crystal  system  functional  remark  result
La2O3(0001) (hexagonal, hydroxylated, 10.0 OH/nm²)  surface O atom (bonded to 3 La, and to Mo of the adsorbate; 0.3 Å below the adsorbate-free surface's top heavy atom) beside intact adsorbed MoF6, adsorbed at a surface density of 0.83 × 10¹⁴ per cm²  r2SCAN on r2SCAN+rVV10 geometries  one of several forms of this termination; the surface is metastable, as it has a lower form; a bond of the surface opens; a little less sure, as it converged slowly  net Bader charge of the core-ionized oxygen atom, core-hole charge included -0.66 e
wurtzite (B4) ZnO with a bare (10-10) surface  surface O atom (bonded to H and 3 Zn; donating an H bond to S; 0.1 Å below the adsorbate-free surface's top heavy atom) beside reacted EtSH (split into C2H5S (on Zn) and H (on O)), adsorbed at a surface density of 0.75 × 10¹⁴ per cm²  r2SCAN on r2SCAN+rVV10 geometries  other products may be lower  net Bader charge of the oxygen atom in the ground state -1.32 e; net Bader charge of the core-ionized oxygen atom, core-hole charge included -0.85 e
baddeleyite (ZrO2)  substitutional lanthanum impurity at the zirconium site next to an interstitial hydrogen atom (La_Zr–H_i), net charge 0 e  r2SCAN  -  Bader partial charge q on one oxygen atom lying 1.0 Å from the defect center -1.38 e; Bader partial charge q on one oxygen atom lying 2.0 Å from the defect center -1.29 e; Bader partial charge q on one oxygen atom lying 2.4 Å from the defect center -1.30 e; Bader partial charge q on one oxygen atom lying 2.5 Å from the defect center -1.35 e; q_Bader(Zr) averaged over 2 atoms 2.6 Å from the defect center 2.64 e; Bader partial charge q on one oxygen atom lying 2.8 Å from the defect center -1.37 e
hydroxyl-terminated beta-Ga2O3 (010) surface carrying 5.8 OH/nm² at terminal sites and 5.8 OH/nm² at bridging sites  surface O atom (bonded to H and Ga, and to Hf of the adsorbate; 0.1 Å below the adsorbate-free surface's top heavy atom; one of 2 alike) beside reacted Hf(NMe2)4 (turned into C8H26HfN4 (with H2 from the slab, on O)), adsorbed at a surface density of 0.73 × 10¹⁴ per cm²  r2SCAN on r2SCAN+rVV10 geometries  other products may be lower  net Bader charge of the oxygen atom in the ground state -1.31 e; net Bader charge of the core-ionized oxygen atom, core-hole charge included -0.90 e
monoclinic HfO2  substitutional nitrogen impurity at the oxygen site next to a substitutional niobium impurity at the hafnium site (NO–NbHf), defect charge 0, O site with CN = 4, host d(O–Hf) = 2.14–2.25 Å  r2SCAN  -  2-atom average QTAIM charge for the lower-valued of 2 kinds of O site 2.2 Å from the defect centre -1.33 e; q_Bader(O) for one atom 2.2 Å from the defect center (higher of 2 distinct values at this distance) -1.25 e; Bader partial charge q on one oxygen atom lying 2.6 Å from the defect center -1.25 e; q_Bader(Hf) averaged over 2 atoms 2.7 Å from the defect center 2.62 e; Bader partial charge q on one oxygen atom lying 2.7 Å from the defect center -1.32 e; Bader partial charge q on one hafnium atom lying 3.0 Å from the defect center 2.63 e
α-quartz SiO2  substitutional magnesium impurity at the silicon site next to an interstitial copper atom (Mg_Si–Cu_i), net charge -1 e  r2SCAN  -  Bader partial charge q on one oxygen atom lying 3.3 Å from the defect center -1.61 e; Bader partial charge q on one silicon atom lying 3.5 Å from the defect center 3.23 e; Bader partial charge q on one oxygen atom lying 3.5 Å from the defect center -1.64 e; Bader partial charge q on one oxygen atom lying 3.7 Å from the defect center -1.64 e; Bader partial charge q on one silicon atom lying 3.8 Å from the defect center 3.23 e; Bader partial charge q on one silicon atom lying 4.1 Å from the defect center 3.25 e